First-principles data

monoclinic HfO₂ (P2₁/c), F atom occupying an O lattice site, charge 0, spin 1/2, on the O site with 3 Hf at a mean 2.08 Å, about C1 symmetry, nucleus: Hf with 7 O at 2.07 to 2.25 Å, 3.2 Å from the atom with the most spin by DFT-HSE06 (remark: hardly checked against measurements for such a metal; the orbital term is left out, and may be large; the isotropic part lacks core polarization) -> ¹⁷⁷Hf principal hyperfine coupling constant (smallest in magnitude) -7.07 MHz, ¹⁷⁷Hf HFC principal value A_ii (second largest in magnitude) -23.1 MHz, ¹⁷⁷Hf principal hyperfine coupling constant (largest in magnitude) -25.1 MHz
HfZrO₄ (Pc), interstitial O next to interstitial O, polar orthorhombic phase, Hf and Zr in alternate (001) planes, charge -1, spin 1/2, about C1 symmetry, nucleus: Hf with 8 O at 2.03 to 2.31 Å, 4.31 Å from the atom with the most spin by DFT-HSE06 (remark: this charge is never the stable one; the isotropic part lacks core polarization) -> ¹⁷⁷Hf principal hyperfine coupling constant (smallest in magnitude) 5.44 MHz, ¹⁷⁷Hf HFC principal value A_ii (second largest in magnitude) 5.53 MHz, ¹⁷⁷Hf principal hyperfine coupling constant (largest in magnitude) 17.2 MHz
zircon-type HfSiO₄, B atom occupying a Si lattice site, charge 0, spin 1/2, about Cs symmetry, nucleus: Hf with 8 O at 2.06 to 2.30 Å, 2.3 Å from the atom with the most spin by DFT-HSE06 (remark: the isotropic part lacks core polarization) -> ¹⁷⁷Hf principal hyperfine coupling constant (smallest in magnitude) -10.5 MHz, ¹⁷⁷Hf HFC principal value A_ii (second largest in magnitude) -10.5 MHz, ¹⁷⁷Hf principal hyperfine coupling constant (largest in magnitude) -12.6 MHz